| crystal | space group | system | method | remark | result | observed |
|---|---|---|---|---|---|---|
| indium (In) | Fm-3m, no. 225 | - | r2SCAN | - | mass density 7.239 g/cm^3; average distance from each atom to its closest neighbor 3.340 Å; length of lattice vector a 4.723 Å; average In-site bond length (12 nearest neighbors) 3.340 Å | In (tetragonal, I4/mmm): density = 7.29 g/cm³ (calculated from X-ray cell) |
| ordered Cd0.5Zn0.5Te | P3m1, no. 156 | - | PET-OMAD-S+D3(BJ) (machine-learned potential) | - | volume per atom 29.9 Å^3/atom | - |
| ordered Sn0.25Si0.75O2 | Pmm2, no. 25 | - | r2SCAN | - | conduction-band effective mass 0.35 m_e | - |
| BAlNP | R3m, no. 160 | (0001) biaxial strain, ε = +2% | LDA | - | calculated min. direct gap 1.553 eV | - |
| CoLiRbO2 | Cccm, no. 66 | - | PBE+U | - | length of lattice vector a 9.173 Å; b lattice parameter 9.337 Å; lattice constant c 6.636 Å | - |
| titanium orthosilicate (TiSiO4) | P2, no. 3 | uniaxial strain ∥ [010]: +0.75% | r2SCAN | - | length of lattice vector a 5.754 Å; b lattice parameter 5.297 Å; lattice constant c 9.158 Å; mass density 2.498 g/cm^3; average distance from each atom to its closest neighbor 1.672 Å; smallest first-neighbour distance of titanium 1.803 Å | - |
| ordered In0.5Al0.5BN2 | P3m1, no. 156 | - | PET-OMAD-S (machine-learned potential) | without LO-TO splitting | top zone-centre optical mode 1139 cm⁻¹ | - |
| SnTiSr2O6 | I4/m, no. 87 | - | r2SCAN | - | conduction-band effective mass 0.61 m_e | - |
| rhombohedral CsGeBr3 | R3m | +1.5% shear strain between [0001] and [11-20] | PBEsol | doubtful: the result may have an error that comes from the set-up or the analysis | conduction-band effective mass 0.12 m_e | - |
| titanium tetrabromide (TiBr4) | C2/c, no. 15 | (001) plane strained biaxially by +2.4%, remaining dimensions unchanged | PBE+D3(BJ) | - | conduction-band effective mass 3.83 m_e | - |
| ordered InSe0.25S0.75 | P-3m1, no. 164 | ordering with P-3m1 symmetry, 0% of pairs unlike | HSE06@PBE | - | calculated E_gap 1.44 eV | - |
| ordered Cd0.5Zn0.5S0.5Se0.5 | P3m1, no. 156 | - | r2SCAN | - | volume per atom 23.9 Å^3/atom | - |